First-principles data

1. Sc3Rh2Si4 (#12): DFT-r2SCAN DOS at the Fermi level 0.52 per eV per atom
2. ZrPtP (#187): DFT-r2SCAN maximum ρλ over the transport axes 16.6 ×10⁻¹⁶ Ω m²
3. Li2Y2PaSe6 (#12): r2SCAN+rVV10 dNN(Li–Se) 2.82 Å, dNN(Pa–Se) 2.84 Å, dNN(Y–Se) 2.85 Å
4. Y4Pt2Zn (R-3m): DFT-r2SCAN maximum ρλ over the transport axes 20.3 ×10⁻¹⁶ Ω m²
5. Rh2FeAl (#123): DFT-r2SCAN Im ε_inter at ħω = 0.5 eV 48, Im ε_inter at ħω = 0.75 eV 39, Im ε_inter at ħω = 1 eV 23, Im ε_inter at ħω = 1.25 eV 25, Im ε_inter at ħω = 1.5 eV 28, Im ε_inter at ħω = 2 eV 29
6. C14H22N2NiO4S4 (#2): r2SCAN+rVV10 average net Bader charge per N atom -1.12 e, average net Bader charge per H atom 0.12 e, average net Bader charge per Ni atom 0.54 e, average net Bader charge per C atom 0.32 e, average net Bader charge per O atom -1.20 e, average net Bader charge per S atom -0.15 e
7. LaPd2Au10 (#69): DFT-r2SCAN plasma energy 4.39 eV, r.m.s. Fermi speed 6.52 ×10⁵ m/s, ρλ 18.0 ×10⁻¹⁶ Ω m², minimum unscreened plasma frequency 3.50 eV, largest intraband plasma frequency 4.91 eV, resistivity × MFP along the best axis 14.5 ×10⁻¹⁶ Ω m²
8. LaScMg6 (#123): DFT-r2SCAN formation enthalpy -0.07 eV atom⁻¹
9. Zr3ZnN (#221): DFT-r2SCAN Vzz at the Zr nucleus -16.1 ×10²¹ V/m², ηQ(Zr) 0.00, magnitude of the Zr quadrupole coupling constant 68.4 MHz, highest Zr NQR frequency 20.5 MHz, Vzz at the Zn nucleus 0.00 ×10²¹ V/m², Vzz at the N nucleus 0.00 ×10²¹ V/m²
10. K2Fe(SO4)2·2H2O (#2): DFT-HSE06 calculated energy band gap 4.34 eV
11. AgTaS3 (Pnma): DFT-r2SCAN average Bader volume of Ag 20.6 Å3, average Bader volume of Ta 12.1 Å3, average Bader volume of S 26.3 Å3
12. MnPt5 (#12): DFT-r2SCAN N(EF) with SOC 1.03 per eV per atom, cohesive energy with SOC 5.13 eV atom⁻¹
13. ullmannite-type IrSbS: DFT-r2SCAN distance to the convex hull 0.0 meV per atom, cohesion energy 4.80 eV atom⁻¹, density 10.26 g/cc, formation energy per atom including spin-orbit coupling -0.575 eV atom⁻¹ [experimental value: density 10.45 g/cm³ (pyrite type, 298 K, ordered, X-ray density)]
14. Ti3Cu2Au (#99): DFT-r2SCAN average net Bader charge per Ti atom 1.01 e, average net Bader charge per Cu atom -0.86 e, average net Bader charge per Au atom -1.12 e
15. Au2InAl2 (#194): DFT-r2SCAN Im ε_inter at ħω = 3 eV 14, Im ε_inter at ħω = 5 eV 3.7
16. Rh3Cu (#12): DFT-r2SCAN Im ε_inter at ħω = 0.5 eV 180, Im ε_inter at ħω = 0.75 eV 135, Im ε_inter at ħω = 1 eV 105, Im ε_inter at ħω = 1.25 eV 74, Im ε_inter at ħω = 1.5 eV 49, Im ε_inter at ħω = 2 eV 28